First-principles data

r2SCAN meta-GGA gives Ir2MoSi (space group P4/mmm, no. 123) an interband part of Im ε(ω) at a photon energy of 0.5 eV of 41, an interband part of Im ε(ω) at a photon energy of 0.75 eV of 25, an interband part of Im ε(ω) at a photon energy of 1 eV of 50, an interband part of Im ε(ω) at a photon energy of 1.25 eV of 29, an interband part of Im ε(ω) at a photon energy of 1.5 eV of 25 and an interband part of Im ε(ω) at a photon energy of 2 eV of 23. r2SCAN meta-GGA predicts that Ca3Au5 (space group P-62m, no. 189) has an interband part of Im ε(ω) at a photon energy of 3 eV of 4.1 and an interband part of Im ε(ω) at a photon energy of 5 eV of 5.7. r2SCAN meta-GGA gives Ba2Sr2Zn3 (space group R-3m, no. 166) an interband part of Im ε(ω) at a photon energy of 3 eV of 4.6 and an interband part of Im ε(ω) at a photon energy of 5 eV of 2.4. r2SCAN+rVV10 predicts that RbAg2Br4 (space group P42/mmc) has an interband part of Im ε(ω) at a photon energy of 0.5 eV of 0.06, an interband part of Im ε(ω) at a photon energy of 0.75 eV of 0.00, an interband part of Im ε(ω) at a photon energy of 1 eV of 0.00, an interband part of Im ε(ω) at a photon energy of 1.25 eV of 0.01, an interband part of Im ε(ω) at a photon energy of 1.5 eV of 0.06 and an interband part of Im ε(ω) at a photon energy of 2 eV of 2.6. r2SCAN+rVV10 gives RuS (space group P4/nmm, no. 129) an interband part of Im ε(ω) at a photon energy of 0.5 eV of 5.4, an interband part of Im ε(ω) at a photon energy of 0.75 eV of 4.1, an interband part of Im ε(ω) at a photon energy of 1 eV of 7.3, an interband part of Im ε(ω) at a photon energy of 1.25 eV of 8.0, an interband part of Im ε(ω) at a photon energy of 1.5 eV of 8.1 and an interband part of Im ε(ω) at a photon energy of 2 eV of 13. r2SCAN meta-GGA predicts that Sc2MgRh4Al (space group P4/mmm, no. 123) has an interband part of Im ε(ω) at a photon energy of 3 eV of 9.8 and an interband part of Im ε(ω) at a photon energy of 5 eV of 12. r2SCAN meta-GGA gives YHgTl (space group P-3m1, no. 164) an interband part of Im ε(ω) at a photon energy of 0.5 eV of 25, an interband part of Im ε(ω) at a photon energy of 0.75 eV of 19, an interband part of Im ε(ω) at a photon energy of 1 eV of 24, an interband part of Im ε(ω) at a photon energy of 1.25 eV of 41, an interband part of Im ε(ω) at a photon energy of 1.5 eV of 43 and an interband part of Im ε(ω) at a photon energy of 2 eV of 28. r2SCAN meta-GGA gives Ca6Zn5Al (space group Cmmm, no. 65) an interband part of Im ε(ω) at a photon energy of 3 eV of 6.2 and an interband part of Im ε(ω) at a photon energy of 5 eV of 4.0. r2SCAN meta-GGA predicts that V6IrAl (space group Pm-3) has an interband part of Im ε(ω) at a photon energy of 3 eV of 18 and an interband part of Im ε(ω) at a photon energy of 5 eV of 11. r2SCAN meta-GGA predicts that Ca2Pt3GaAl4 (space group P-4m2, no. 115) has an interband part of Im ε(ω) at a photon energy of 0.5 eV of 56, an interband part of Im ε(ω) at a photon energy of 0.75 eV of 43, an interband part of Im ε(ω) at a photon energy of 1 eV of 40, an interband part of Im ε(ω) at a photon energy of 1.25 eV of 30, an interband part of Im ε(ω) at a photon energy of 1.5 eV of 23 and an interband part of Im ε(ω) at a photon energy of 2 eV of 17. r2SCAN+rVV10 gives Ba2Sr4As3F2 (space group I4/mmm, no. 139) an interband part of Im ε(ω) at a photon energy of 0.5 eV of 2.0, an interband part of Im ε(ω) at a photon energy of 0.75 eV of 1.2, an interband part of Im ε(ω) at a photon energy of 1 eV of 2.7, an interband part of Im ε(ω) at a photon energy of 1.25 eV of 4.0, an interband part of Im ε(ω) at a photon energy of 1.5 eV of 2.8 and an interband part of Im ε(ω) at a photon energy of 2 eV of 2.4. r2SCAN+rVV10 gives La4ReBr5 (space group C2/m, no. 12) an interband part of Im ε(ω) at a photon energy of 0.5 eV of 4.0, an interband part of Im ε(ω) at a photon energy of 0.75 eV of 1.7, an interband part of Im ε(ω) at a photon energy of 1 eV of 1.6, an interband part of Im ε(ω) at a photon energy of 1.25 eV of 1.4, an interband part of Im ε(ω) at a photon energy of 1.5 eV of 2.0 and an interband part of Im ε(ω) at a photon energy of 2 eV of 4.9.